Computed values

| formula | symmetry | system | theory | remark | result |
|---|---|---|---|---|---|
| Ca/Ta co-substituted Pca2₁ ZrO2 (Ca on 6.25% of cation sites, Ta on 12.5% of cation sites) | - | zero stress, single Zr26Ta4Ca2O64 SQS cell, homogeneous polarization switching with polar and spacer layers interchanged | DFT-PBEsol | not checked against measurements | energy of the polarization-reversed state with respect to the starting state, for a fixed dopant arrangement 3.8 meV per formula unit; spontaneous polarization P_s (half the switched charge along c) 52.3 μC cm⁻² |
| In-Zn-O in the amorphous phase (In:Zn at. ratio 2:1) | - | O atom (bonded to 3 In and 1 Zn at 2.07 to 2.18 Å), pristine, quenched model 3 | r²SCAN with semicore states | such values missed their lab check; a learned potential made the glass | NQCC C_Q for ¹⁷O 2.82 MHz |
| amorphous La2Si2O7 | - | reaction La-O + CH3OH → La-OCH3 + H-O of one molecule with one La-O bond, at one 2.16 Å bond picked for a low transition state and for a low product, with the attacked La bonded to 6 O, and the leaving O to 3 La at angles of 127° and 138° to the bond | PBE0-D3(BJ) on r²SCAN+rVV10 geometries | the same calculation in r2SCAN+rVV10 missed its lab check on reaction energies; a learned potential made the glass; other bonds change too; the search is unsure in glasses with a metal; the attacked bond doesn't fully break | ΔE_rxn (vs. free molecule + empty glass, negative = favourable) -1.03 eV |
| reaction Cu(acac)2* + H* → Cu(acac)* + Hacac* on Al/Cu-terminated θ-CuAl2(101) | - | Hacac: acetylacetone (enol), acac: acetylacetonate | r²SCAN+rVV10//rev-vdW-DF2 | this method puts whole depositions too far uphill | reaction energy with each species adsorbed separately 0.61 eV |
| Li/Nb co-substituted GaN in the layered hexagonal phase, kept flat, with cation-site fractions of 16.7% and 16.7%, respectively | - | zero stress, one Ga32Li8Nb8N48 special quasirandom structure (SQS) | r²SCAN+rVV10 | not checked against measurements; a structure has almost no gap, so the k-mesh may be too coarse | energy relative to the wurtzite phase 165.7 meV per formula unit |
| film of SiO2 on (001) Si0.5Ge0.5 fully strained to Si | - | interstitial H (charge 0; spin moment 1 μB; 0.6 Å into the amorphous SiO2 from the interface; nearest its centre are H at 0.0 Å, Si at 1.5 Å and O at 2.5 Å) in a stack | PBEsol on HSE06 geometries | atoms' shifts narrowly missed their lab check; one small model of the interface; the alloy is an ordered stand-in; includes a wider rearrangement of the stack | initial-state contribution to the defect-induced O 1s binding-energy shift of an atom 3.1 Å from the defect's center 0.09 eV; defect-induced Si 2p XPS binding energy shift in the initial-state approximation for an atom located 3.2 Å from the center of the defect, ranked 3rd of the 3 types there in descending order of value -0.02 eV; initial-state contribution to the defect-induced Si 2p binding-energy shift ΔE_B of an individual atom 3.2 Å from the defect center (algebraically 2nd highest of 3 distinct shifts at that distance) 0.06 eV; initial-state Si 2p BE shift due to the defect for the atom with the highest of 3 distinct values 3.2 Å from its center 0.39 eV; initial-state contribution to the defect-induced Si 2p binding-energy shift of an atom 3.3 Å from the defect's center 0.46 eV; initial-state contribution to the defect-induced O 1s binding-energy shift of an atom 3.4 Å from the defect's center 0.02 eV |
| Ga-Zn-O in the amorphous phase (Ga:Zn at. ratio 1:5) | - | Zn atom (bonded to 4 O; 2.49 Å from the defect) at interstitial H (charge +1; as a hydroxyl; nearest metals Zn at 2.4 Å, Zn at 2.5 Å, Zn at 2.5 Å, Zn at 2.6 Å and Zn at 2.6 Å) | LAK on r²SCAN geometries | such values missed their lab check; a learned potential made the glass; the sign means little, as η is near 1 | ⁶⁷Zn NMR quadrupolar coupling parameter C_Q -11.5 MHz |
| In-Ga-O in the amorphous phase (In:Ga at. ratio 1:1) | - | O atom (bonded to 3 In; 2.80 Å from the defect) at an O vacancy (charge +2; the missing O was bonded to 1 In and 2 Ga; nearest metals In at 2.4 Å, Ga at 2.9 Å, In at 3.3 Å, Ga at 3.4 Å and Ga at 3.5 Å) | DFT-r2SCAN | such values missed their lab check; a learned potential made the glass; includes a lasting rearrangement of the glass | NQCC C_Q for ¹⁷O 6.05 MHz; EFG asymmetry parameter η 0.24 |
| a-InGaZnO (In:Ga:Zn = 1:2:1) | - | O atom (bonded to 1 In and 2 Ga; 3.34 Å from the defect) at an O vacancy (charge +2; the missing O was bonded to 1 In, 1 Ga and 1 Zn; nearest metals Zn at 2.5 Å, In at 2.8 Å, Ga at 2.9 Å, Ga at 3.2 Å and Zn at 3.3 Å) | LAK on r²SCAN geometries | such values missed their lab check; a learned potential made the glass | NQCC C_Q for ¹⁷O 4.86 MHz |
| gaseous Sn(MeCp)2 | - | name: bis(methylcyclopentadienyl)tin | ωB97M-V//ωB97X-D3(BJ) | - | C 2p weight in the hole orbital created by vertical ionization 96 %; rms radius of the hole orbital for vertical ionization 2.8 angstrom |
| a-In2O3 | - | nearest metal to an H on metal at an O vacancy holding one H (charge +1) | LAK ΔSCF on r²SCAN geometries | not checked against measurements; a learned potential made the glass; some sites include a lasting rearrangement of the glass | 1σ scatter in ΔE_B(In 3d) over 21 sites where the atom is In 0.22 eV |
| the reaction CH2N* → CH2* + N* on Si/Ti-terminated Ti5Si3(0001) | - | - | harmonic transition-state theory on rev-vdW-DF2 | this method missed its lab check on barriers; the program warned about an electronic state | 200 °C forward rate constant, log10(k/s⁻¹) 3.5; 300 °C forward rate constant, log10(k/s⁻¹) 5.2; 400 °C forward rate constant, log10(k/s⁻¹) 6.4 |
| Ti | P63/mmc | N migration by the interstitial mechanism, at the highest saddle for diffusion in three dimensions, N next to 5 Ti | DFT-r2SCAN | - | shortest nitrogen-titanium distance 1.93 angstrom; separation of the nitrogen atom from the closest ideal N-neighboring titanium lattice site 1.55 angstrom; jump length of N 1.66 angstrom |
| α-alumina | R-3c, No. 167 | Tc_Al, charge -1, spin 1/2, about C3 symmetry, nucleus: Tc with 6 O at 2.07 to 2.10 Å, part of the defect and with the most spin | DFT-HSE06 | transition-metal guests' couplings missed their lab check; the orbital term is left out, and may be large | ⁹⁹Tc hyperfine A-tensor eigenvalue with the smallest absolute value -108 MHz; ⁹⁹Tc HFC tensor principal component (intermediate in magnitude) -447 MHz; ⁹⁹Tc principal hyperfine coupling constant of largest magnitude -447 MHz; core-electron part of the hyperfine constant A_iso(⁹⁹Tc) -69.4 MHz |
| diffusion of the pair of substitutional Ti and a vacancy on Ni sites in bulk CsCl-type NiAl | - | - | RPBE | not checked against measurements | migration energy 2.47 eV |
| a-InGaZnO (In:Ga:Zn = 2:1:3) | - | In atom (neighbours O at 2.07, 2.14, 2.19 and 2.24 Å; H at 1.89 Å; nearest metal Zn at 2.99 Å; 1.89 Å from the defect) at an O vacancy holding two H (charge +2; as one H on metal and a hydroxyl; the missing O was bonded to 4 In; nearest metals In at 2.2 Å, In at 2.2 Å, In at 2.5 Å, Zn at 3.0 Å and In at 3.1 Å) | LAK on r²SCAN geometries | such values missed their lab check, which had only other elements; a learned potential made the glass; includes a lasting rearrangement of the glass | nuclear quadrupole interaction constant C_Q(¹¹⁵In) 269 MHz; EFG asymmetry parameter η 0.57 |
| hydrogen-terminated silicon (100)-(2×1) with singly capped dimer atoms, modified by adding 2.5 × 10¹⁴ cm⁻² of HCl | - | recoil ejection of SiHCl from the surface, 7.115 eV center-of-mass recoil of SiHCl along the outward normal, with its Si atom 3.12 Å below the highest atom and 2 Si-Si bonds to the substrate, cell area 1.18 nm², T = 0 K, one trajectory | r²SCAN molecular dynamics | - | Δz(SiHCl, t = 12.81 fs) 0.570 angstrom; Δz(SiHCl, t = 25.02 fs) 1.06 angstrom; Δz(SiHCl, t = 40.3 fs) 1.55 angstrom; Δz(SiHCl, t = 60.1 fs) 2.00 angstrom; Δz(SiHCl, t = 97.5 fs) 2.51 angstrom; Δz(SiHCl, t = 143.7 fs) 3.01 angstrom |
| anatase TiO2 with 1 O replaced by S in a supercell of 16 formula units | - | stress-free, space group Pm, the ideal anatase cell's axes a ≤ b | DFT (LDA) | not checked against measurements; functionals give different space groups; includes local shifts around the defects | average polar displacement of Ti along a 0.042 angstrom; b component of the average Ti polar displacement 0.000 angstrom; mean Ti polar displacement ⟨u_c⟩ 0.001 angstrom |
| an SnS-type monolayer of PbSnS2 (Sn and S above, Pb and S below) | - | uniform polarization reversal at fixed lattice, s is the path length over all atoms | r²SCAN+rVV10 | not checked against measurements | metal off-centering along the armchair direction at s = 0.1 Å 0.20 angstrom; metal off-centering along the armchair direction at s = 0.21 Å 0.13 angstrom; metal off-centering along the armchair direction at s = 0.28 Å 0.08 angstrom; metal off-centering along the armchair direction at s = 0.38 Å -0.01 angstrom; metal off-centering along the armchair direction at s = 0.44 Å -0.06 angstrom; metal off-centering along the armchair direction at s = 0.52 Å -0.12 angstrom |
| monoclinic gallium oxide | - | Hg_Ga, charge +1, spin 1, on the Ga site with 6 O at a mean 2.00 Å, about Cs symmetry, nucleus: Ga with 6 O at 1.92 to 2.08 Å, 3.14 Å from the atom with the most spin, mean of 2 alike | DD-PBE0 on HSE06 geometries | - | e²qQ/h for ⁶⁹Ga 5.72 MHz; integrated spin magnetization in the atom's Voronoi volume -0.004 electrons |
| β-Si3N4 (0001) with surface densities of 6.0 nm⁻² for OH and 6.0 nm⁻² for NH | - | N atom (in C11H24N3Zr; bonded to 2 C and Zr; N-C 1.45 Å, N-Zr 2.06 Å) of reacted ZrCp(NMe2)3 (turned into C11H24N3Zr (with H from the slab, on O)), at a coverage of 0.67/nm² | HSE06 ΔSCF on r²SCAN+rVV10 geometries | not checked against measurements; the surface is metastable, as it has a lower form; other products may be lower | core-electron binding-energy shift, N 1s, relative to N bonded to 2 C and Zr in ZrCp(NMe2)3 gas, averaged over 3 such sites 0.01 eV |
| gaseous Cr(CO)5(CNMe) | - | name: pentacarbonyl(methyl isocyanide)chromium | ωB97M-V//ωB97X-D3(BJ) | - | energy change on structural relaxation of the cation after vertical ionization -0.41 eV |
| magnesium oxide (MgO) | - | Ti_Mg-B_Mg pair, charge 0, spin 3/2, about C1 symmetry, nucleus: O with 1 B at 1.54 Å and 5 Mg at 2.08 to 2.37 Å, 3.49 Å from the atom with the most spin | r²SCAN on HSE06 geometries | a state with opposed spins is lower; the ground state is unsure | C_Q(¹⁷O) -4.25 MHz; integrated spin magnetization in the atom's Voronoi volume 0.044 electrons |
| amorphous Si4O5N2 | - | reaction Si-N + H2 → Si-H + H-N of one molecule with one Si-N bond, at one 1.8 Å bond picked for a low transition state, with the attacked Si bonded to 3 N and 1 O, and the leaving N to 3 Si at angles of 88° and 129° to the bond | rev-vdW-DF2 on r²SCAN+rVV10 geometries | barely checked against measurements; a learned potential made the glass; probably about 0.2 eV too low, to judge by coupled cluster on molecules | ΔE‡ (relative to the separated gas molecule and glass) 1.53 eV; activation energy relative to the molecule's lowest-energy state next to the bond 1.66 eV |
| aluminum nitride (AlN) | - | O_N-Ca_Al pair, most stable geometry for each charge state | DFT-r2SCAN | not checked against measurements | lowest diagonal component of the elastic dipole tensor in its principal axes, for charge state +1 and a Fermi level at the valence band edge (positive if it swells the crystal) 10.5 eV; elastic dipole tensor, middle principal component, q = +1, E_F at VBM, positive if the defect expands the lattice 13.4 eV; P_max(q = +1, E_F = E_VBM), largest eigenvalue of the elastic dipole tensor (positive = expansion) 16.6 eV |
| amorphous In-Ga-Zn oxide (In:Ga:Zn = 4:1:1) | - | O atom (bonded to 3 In and 1 Zn at 2.09 to 2.48 Å), defect-free, quenched sample 5 | r²SCAN with semicore states | such values missed their lab check; a learned potential made the glass | NQCC C_Q for ¹⁷O -3.11 MHz |
| rutile tin dioxide | - | Ca_Sn, charge -1, spin 1/2, about Cs symmetry, nucleus: Ca with 6 O at 2.19 to 2.37 Å, part of the defect, 2.37 Å from the atom with the most spin | DD-PBE0 on HSE06 geometries | the isotropic part lacks core polarization | isotropic ⁴³Ca hyperfine coupling a 2.37 MHz; anisotropic ⁴³Ca hyperfine constant b (A∥ = a + 2b) -0.11 MHz |
| 4H-silicon carbide | - | Cl_C-As_Si pair, most stable geometry for each charge state | DFT-HSE06 | not checked against measurements | formation enthalpy change ΔH_f of the defect (q = +1, E_F = E_VBM) at -1.5% hydrostatic volumetric strain 346 meV; formation enthalpy change ΔH_f of the defect (q = +1, E_F = E_VBM) at +1.5% hydrostatic volumetric strain -341 meV; strain-induced shift in formation energy under -2% in-plane biaxial strain on (001), q = +1, E_F = E_VBM 829 meV; strain-induced shift in formation energy under +2% in-plane biaxial strain on (001), q = +1, E_F = E_VBM -707 meV; ΔE_form (-1% strain, uniaxial stress ∥ [100], q = +1, E_F at VBM, most stable orientation) 200 meV; ΔE_form (+1% strain, uniaxial stress ∥ [100], q = +1, E_F at VBM, most stable orientation) -132 meV |
| the aqueous half-reaction [VOF(OH)(H2O)3]⁺ + e⁻ ⇌ [VOF(OH)(H2O)3] | - | - | PBE0-D3(BJ)/SMD//B3LYP-D4 with no outer waters and a literature proton hydration energy | the same calculation in ωB97M-V/SMD missed its lab check; the method's mean absolute error on like measurements is 0.38 V | standard electrode potential vs SHE 0.98 V |
| SiH2(NHtBu)2 adsorbed on bare In0.5Ga0.5As(110) | - | associative (non-dissociative) adsorption at 0.51 nm⁻² | r²SCAN+rVV10 | the alloy is an ordered stand-in | net Bader charge of the adsorbate 0.05 e; adsorbate-induced shift of the vacuum level -0.69 eV |
| silicon vacancy near the interface of SiO2 with the two polar faces of 4H-SiC in model 4 | - | C-coordinated site (CN = 4) in 4H-SiC, d = 1.3 Å from interface 2, (000-1) C face in contact with SiO2 | HISS | one site in one model; one charge is only metastable; the same calculation in HSE06 missed its lab check | E(-3/-4) − E_V in terms of the 4H-SiC valence band edge 5.00 eV |
| Pca2₁ HfO2 with an uncompensated oxygen-vacancy concentration of 3.12% of the O sublattice | - | biaxially strained (+2%) (111) film, Hf32O62 cell, single-domain reversal with O anions crossing the cation planes, through the Pbcm structure | DFT (LDA) | the same calculation in r2SCAN+rVV10 missed its lab check; real films switch at far lower fields | intrinsic E_c from the steepest slope of the path (forward) 17.7 MV/cm; backward intrinsic coercive field (maximum-slope estimate from the switching path) 17.7 MV/cm |